DFT results

With r²SCAN, we obtain for the neutral point defect V_Sn in SrNiRhSn2 (space group P4/nmm) (Sn-rich growth, Wyckoff site 2b at x = 0.75, y = 0.25, z = 0.5) an unrelaxed formation energy E_f of 2.28 eV and a net moment change of 0.0 μ_B.
Calculations on the neutral point defect V_In in InAl4Sb5 (space group Imm2) (indium chemical potential at its upper limit) with r²SCAN+rVV10 yield an unrelaxed formation energy E_f of 3.30 eV and a net moment change of 1 μ_B.
Calculations on the neutral point defect V_Dy in Dy2Pd2Pb (space group P4/mbm) (dysprosium chemical potential at its upper limit) with r²SCAN yield an unrelaxed formation energy E_f of 3.37 eV and a change in total magnetic moment excluding 4f moments of 0.0 μ_B.
Calculations on the neutral point defect V_Se in CaCuSeF (space group P4/nmm) (selenium chemical potential at its upper limit) with r²SCAN yield an unrelaxed formation energy E_f of 3.47 eV and a net moment change of 0.0 μ_B.
With r²SCAN, we obtain for the neutral point defect V_O in indium phosphate (space group Pnma) (under oxygen-rich conditions, 8d position at fractional coordinates 0.13, 0.06, 0.35) an unrelaxed formation energy E_f of 4.84 eV and a net moment change of 0.0 μ_B.
With r²SCAN, we obtain for a neutral Zr vacancy in Zr3Ti2Ga3 (space group P63/mcm) (Zr-rich) an unrelaxed formation energy E_f of 3.87 eV and a net moment change of 0.9 μ_B.
With r²SCAN, we obtain for the neutral point defect V_Mg in MgCdGe2P4 (space group I-4) (magnesium chemical potential at its upper limit) an unrelaxed formation energy E_f of 4.56 eV.
With r²SCAN, we obtain for the neutral point defect Vac_Ni in VNi3Al2 (space group P4/mmm) (1d position, fractional coordinates 0.5, 0.5, 0.5, Ni-rich chemical potential) an unrelaxed formation energy E_f of 1.30 eV and a net moment change of 0.0 μ_B.
Calculations on the neutral point defect V_Ba in BaPtZnSn2 (space group P4/nmm) (barium chemical potential at its upper limit) with r²SCAN yield an unrelaxed formation energy E_f of 3.93 eV and a net moment change of 0.0 μ_B.
With r²SCAN, we obtain for the neutral point defect V_Sc in Heusler ScNi2Sn (space group Fm-3m) (scandium chemical potential at its upper limit) an unrelaxed formation energy E_f of 3.22 eV and a net moment change of 0.0 μ_B.
With r²SCAN, we obtain for the neutral point defect V_Gd in Gd3Ga5O12 garnet (gadolinium chemical potential at its upper limit) an unrelaxed formation energy E_f of 15.68 eV and a net moment change of 4 μ_B.
With r²SCAN, we obtain for a neutral Sr vacancy in Sr2YRuO6 (space group P21/c) (Sr-rich) an unrelaxed formation energy E_f of 9.34 eV and a net moment change of 0.2 μ_B.